First-principles data

Sc5CN4 (I4/m)
functional: r²SCAN
average Bader charge of Sc: 1.84 e
average Bader charge of C: -1.85 e
average Bader charge of N: -1.84 e

Cs2Pa3IrO12 (C2/m)
functional: r²SCAN
average Bader charge of Cs: 0.92 e
average Bader charge of Pa: 3.00 e
average Bader charge of Ir: 2.54 e
average Bader charge of O: -1.11 e

Cs2U3PuO12 (R-3m)
functional: r²SCAN+U
average Bader charge of Cs: 0.93 e
average Bader charge of U: 3.06 e
average Bader charge of Pu: 2.54 e
average Bader charge of O: -1.13 e

AgPS2 (C2/c)
functional: r²SCAN
average Bader charge of Ag: 0.44 e
average Bader charge of P: 0.87 e
average Bader charge of S: -0.65 e

Mg5In6Bi (Immm)
functional: r²SCAN
average Bader charge of Mg: 1.40 e
average Bader charge of In: -1.03 e
average Bader charge of Bi: -0.85 e

CsPbBeCl5 (C2/c)
functional: r²SCAN+rVV10
average Bader charge of Cs: 0.88 e
average Bader charge of Pb: 1.35 e
average Bader charge of Be: 1.73 e
average Bader charge of Cl: -0.79 e

SnGeO3 (R-3)
functional: r²SCAN
average Bader charge of Sn: 1.46 e
average Bader charge of Ge: 2.48 e
average Bader charge of O: -1.31 e

Sc4CoPd2 (R-3m)
functional: r²SCAN
average Bader charge of Sc: 1.49 e
average Bader charge of Co: -1.31 e
average Bader charge of Pd: -2.32 e

C20H12ClO2PS (P-1)
functional: r²SCAN+rVV10
average Bader charge of C: 0.02 e
average Bader charge of H: 0.06 e
average Bader charge of P: 1.98 e
average Bader charge of O: -1.37 e
average Bader charge of S: 0.14 e
average Bader charge of Cl: -0.56 e

LaMgPd (P-62m)
functional: r²SCAN
average Bader charge of La: 1.28 e
average Bader charge of Mg: 1.22 e
average Bader charge of Pd: -2.49 e

BaMgIn (P4/nmm)
functional: r²SCAN
average Bader charge of Ba: 1.13 e
average Bader charge of Mg: 1.21 e
average Bader charge of In: -2.34 e

C12H11NO2S (P-1)
functional: r²SCAN+rVV10
average Bader charge of C: 0.20 e
average Bader charge of H: 0.07 e
average Bader charge of O: -1.15 e
average Bader charge of N: -1.31 e
average Bader charge of S: 0.46 e

Sr3RhCmO6 (R-3c)
functional: r²SCAN
average Bader charge of Sr: 1.58 e
average Bader charge of Rh: 1.18 e
mean net Bader charge per curium atom: 1.91 e
average Bader charge of O: -1.31 e

Sr2RuRh3Si4 (P-4m2)
functional: r²SCAN
average Bader charge of Sr: 1.39 e
average Bader charge of Ru: -0.98 e
average Bader charge of Rh: -1.01 e
average Bader charge of Si: 0.31 e

Ta6VFe5 (Cmmm)
functional: r²SCAN
average Bader charge of Ta: 0.65 e
average Bader charge of V: 0.24 e
average Bader charge of Fe: -0.83 e

Sc2HgTl (Fm-3m)
functional: r²SCAN
average Bader charge of Sc: 1.44 e
average Bader charge of Hg: -1.45 e
average Bader charge of Tl: -1.43 e

AgCuF3 (C2/m)
functional: r²SCAN+U
average Bader charge of Ag: 0.79 e
average Bader charge of Cu: 1.43 e
average Bader charge of F: -0.74 e

LiMnO(AsO4) (P-1)
functional: r²SCAN+U
average Bader charge of Li: 0.92 e
average Bader charge of Mn: 2.07 e
average Bader charge of As: 2.84 e
average Bader charge of O: -1.17 e

Ba2SiSe4 (P21/c)
functional: r²SCAN+rVV10
average Bader charge of Ba: 1.47 e
average Bader charge of Si: 2.22 e
average Bader charge of Se: -1.29 e

Y5Pd2Ga4 (Pbam)
functional: r²SCAN
average Bader charge of Y: 1.56 e
average Bader charge of Pd: -1.51 e
average Bader charge of Ga: -1.19 e

KGdZnSe3 (Cmcm)
functional: r²SCAN+rVV10
average Bader charge of K: 0.83 e
average Bader charge of Gd: 1.86 e
average Bader charge of Zn: 0.71 e
average Bader charge of Se: -1.13 e

C15H18N2O3 (P-1)
functional: r²SCAN+rVV10
average Bader charge of C: 0.22 e
average Bader charge of H: 0.08 e
average Bader charge of O: -0.99 e
average Bader charge of N: -0.83 e

MgCd2Br6 (C2/m)
functional: r²SCAN+rVV10
average Bader charge of Mg: 1.71 e
average Bader charge of Cd: 1.08 e
average Bader charge of Br: -0.65 e

La8C3NCl4 (R-3m)
functional: r²SCAN
average Bader charge of La: 1.46 e
average Bader charge of C: -2.09 e
average Bader charge of N: -1.87 e
average Bader charge of Cl: -0.88 e